Simulation summary

Within an optimally tuned hybrid (PBE-based, with a spin-orbit correction), BaGaF5 (#19) is found to have a calculated lowest direct band gap minus fundamental band gap from the optimally tuned hybrid of 0.00 eV. Within r2SCAN meta-GGA, Ti3CS (#186) is found to have a shear modulus of 81 GPa and a Young modulus of 208 GPa. Within r²SCAN+U, SnVO4 (#109) is found to have a ΔE_f of -2.18 eV/atom. PbTi2O6 (C2/m) was studied in r2SCAN meta-GGA, where its cell volume per atom equals 12.1 Å³/atom. B20 ruthenium monosilicide was studied in AFQMC on cohesion (with the RPA's size correction), where its auxiliary-field QMC cohesive energy E_coh equals 6.481 eV/atom and its relative correlation contribution to the cohesive energy equals 74 %. Mg2Cd3TeS4 (Cmc21) was studied in r2SCAN meta-GGA, where its shear modulus equals 18 GPa and its Young modulus equals 48 GPa. Within r²SCAN+rVV10, WC-type ZrSe (P-6m2) is found to have a ΔE_f of -1.59 eV/atom. Within r2SCAN meta-GGA, the (111) face of Co3Al2B2 (#65) is found to have a vacuum work function of 4.93 eV. Within r²SCAN+DMFT at 600 K with a fixed double counting, paramagnetic, Mo5B6 (#65) is found to have an energy gap from paramagnetic DMFT of 0.0 eV, a DMFT quasiparticle mass enhancement m*/m_b of 1.10, a Sommerfeld coefficient γ per formula unit from DMFT of 11.4 mJ/(mol K²), a DMFT instantaneous local magnetic moment of 1.726 μ_B and a long-time local moment from DMFT of 0.10 μ_B. Rb2Sr(CO3)2 (R-3m) was studied in r2SCAN meta-GGA, where its bulk modulus K equals 43 GPa. Within diffusion Monte Carlo on cohesion (with LDA's fixed nodes, against r²SCAN), α-calcium dihydride is found to have a cohesive energy correction ΔE_coh from diffusion quantum Monte Carlo of -0.09 eV/atom. Within r2SCAN meta-GGA, the (010) face of Lu2Co3Si5 (#15) is found to have a surface energy of 1.63 J/m^2. Within r2SCAN meta-GGA, FeCo7 (Im-3m) is found to have a shear modulus of 105 GPa and a Young modulus of 268 GPa. Na5Ca2Al(PO4)4 (Cc) was studied in r2SCAN meta-GGA, where its ΔE_f equals -2.74 eV/atom. The (111) face of Mn2Pt5Ga (#65) was studied in r2SCAN meta-GGA, where its surface energy equals 1.91 J/m^2. The (110) face of CaCdZn2Te4 (#121) was studied in r²SCAN+rVV10, where its surface energy equals 0.38 J/m^2.